First-principles data

Task: estimate the G₀W₀@r²SCAN + r²SCAN relaxation energies result for a carbon substitutional on aluminum (C(Al)) in ordered Ga0.75Al0.25P (#215) (alloy with ordered site occupancies) (remark: a charge may not be stable; not converged with the cell's size; not checked against measurements).
Answer: trap level Et − Ev (+/0) 1.64 eV and trap level Et − Ev (0/−) 1.63 eV

Q: What does DD-r²SCAN give for a nitrogen substitutional on oxygen (N(O)) in rutile SnO2 (#136) (μ_tot(q = +1) = 2 μB, μ_tot(q = 0) = 1 μB) (remark: one charge is never the lowest (negative U))?
A: The trap level Et − Ev (+/0) is 0.91 eV and the trap depth Ec − Et (+/0) is 3.08 eV.

Q: What does r2SCAN meta-GGA give for the vacancy-hydrogen pair (V(As)–H(i)) in zinc-blende GaAs (μ_tot(q = -1) = 1 μB, μ_tot(q = -2) = 0 μB) (remark: one charge is never the lowest (negative U); the same atoms are lower as another defect; this method missed its lab check)?
A: The trap level Et − Ev (−/2−) is 0.79 eV and the trap depth Ec − Et (−/2−) is 0.17 eV.

Q: What does DD-PBE0 on r²SCAN geometries give for an extra Cd atom in porous organosilicate glass (SiCOH) with two methyl groups to three Si (mean over cells' lowest sites) (remark: not checked against measurements; the glass is a bond-switching model)?
A: The trap level Et − Ev (2+/+) is 4.31 eV and the trap level Et − Ev (+/0) is 4.80 eV.

Task: estimate the DD-r²SCAN result for a chromium substitutional on magnesium (Cr(Mg)) in B1 MgO (μ_tot(q = +1) = 3 μB, μ_tot(q = 0) = 4 μB).
Answer: trap level Et − Ev (+/0) 5.44 eV and trap depth Ec − Et (+/0) 3.19 eV

Task: estimate the HISS result for the gold-nitrogen pair (Au(Si)–N(Si)) in diamond cubic Si (#227) (μ_tot(q = 0) = 2 μB, μ_tot(q = -1) = 1 μB) (remark: the spin is unsure; this method missed its lab check).
Answer: trap level Et − Ev (0/−) 0.92 eV and trap depth Ec − Et (0/−) 0.50 eV

Task: estimate the r²SCAN+rVV10 with HSE06 band edges result for interstitial Pt in ZnTe (F-43m) (remark: a lower state may be missing; spin-orbit coupling matters here, and is left out; less sure for a partly filled d or f shell; a charge may not be stable).
Answer: trap level Et − Ev (0/−) 2.23 eV, trap depth Ec − Et (0/−) 0.10 eV, trap level Et − Ev (−/2−) 2.30 eV and trap depth Ec − Et (−/2−) 0.03 eV

Q: What does DD-r²SCAN give for a gold substitutional on aluminum (Au(Al)) in wurtzite AlN (#186) (μ_tot(q = 0) = 2 μB, μ_tot(q = -1) = 1 μB)?
A: The trap level Et − Ev (0/−) is 2.48 eV and the trap depth Ec − Et (0/−) is 4.16 eV.